Calculated properties

crystal, symmetry, system, method, remark, result
Mg4VO5, P-3m1, -, HSE, -, computed band gap 3.1 eV
hexagonal Fe3Mn2Ge (11-22) surface, #194, -, r²SCAN, -, work function 4.0 eV
hexagonal VNi2Si, #194, -, r²SCAN, -, largest atomic moment 0.99 μB; magnetisation 0.00 T; size of the spin polarisation at Fermi level 0.00 %; lead of parallel spins over the best other order -16 meV per magnetic atom
monoclinic ScGeO5B, #14, -, r²SCAN, -, formation energy -2.7 eV/atom
tetragonal IrNiO4, #113, -, a test of r²SCAN+U's magnetic order (no splitting calculated), not an altermagnet, mean altermagnetic splitting in HSE06 0.000 eV
Nd3Tb3CrSbTe, P-6, (10-10) surface, GGA-PBEsol, -, surface energy 0.9 J/m2
tetragonal AlOs3Tc4, #123, -, r²SCAN, -, volume 14 Å³/atom
cubic Cr4FeLiS8 (100) surface, #216, -, r²SCAN, may be polar, surface energy 0.7 J/m2